{"compound": "MoP8", "space_group": "C2/m", "method": "DFT-r2SCAN", "net magnetic moment μ [μB/atom]": 0.0}
{"compound": "Ca2YMoO6", "space_group": "P2_1/c", "method": "r2SCAN+U", "remark": "the magnetic order is undecided", "net magnetic moment μ [μB/atom]": 0.1}
{"compound": "Hf2NiBe3", "space_group": "R-3m", "method": "DFT-r2SCAN", "net magnetic moment μ [μB/atom]": 0.1}
{"compound": "CuNi(SeO3)2", "space_group": "P2_1/c", "method": "r2SCAN+U", "net magnetic moment μ [μB/atom]": 0.1}
{"compound": "MgNbSn", "space_group": "P4/nmm", "method": "DFT-PBE", "net magnetic moment μ [μB/atom]": 0.0}
{"compound": "RbAsS2", "space_group": "R-3m", "method": "DFT-r2SCAN", "net magnetic moment μ [μB/atom]": 0.0}
{"compound": "Hf2CO2", "space_group": "R-3m", "method": "r2SCAN+rVV10", "net magnetic moment μ [μB/atom]": 0.0}
{"compound": "Na3LaI6", "space_group": "R3", "method": "DFT-r2SCAN", "net magnetic moment μ [μB/atom]": 0.0}
{"compound": "VBr3", "space_group": "R-3c", "method": "r2SCAN+U+rVV10", "net magnetic moment μ [μB/atom]": 0.5}
{"compound": "Ta2NiTe3", "space_group": "C2/m", "method": "r2SCAN+rVV10", "remark": "the magnetic order is undecided", "net magnetic moment μ [μB/atom]": 0.0}
{"compound": "Nb(BF4)F4", "space_group": "P2/c", "method": "DFT-r2SCAN", "net magnetic moment μ [μB/atom]": 0.0}
{"compound": "shandite-type Pd3Pb2S2", "method": "DFT-PBEsol", "net magnetic moment μ [μB/atom]": 0.0}
{"compound": "Rb8Pd3Sb8", "space_group": "C2/m", "method": "r2SCAN+rVV10", "net magnetic moment μ [μB/atom]": 0.0}
{"compound": "KPdRhF6", "space_group": "Pmmm", "method": "DFT-HSE06", "net magnetic moment μ [μB/atom]": 0.0}
{"compound": "Li2Ca", "space_group": "Fddd", "method": "DFT-r2SCAN", "net magnetic moment μ [μB/atom]": 0.0}
{"compound": "ZnMn3O4", "space_group": "P-1", "method": "r2SCAN+U", "net magnetic moment μ [μB/atom]": 0.0}